Na₂Ag₂Cl₃Br (P4/mmm) was studied in WC (remark: doubtful: it includes the strain energy of another functional's geometry), where its mixing enthalpy with respect to Pm3̄m Na₄Cl₃Br and Pm3̄m Ag₄Cl₃Br equals 7.778 meV atom⁻¹.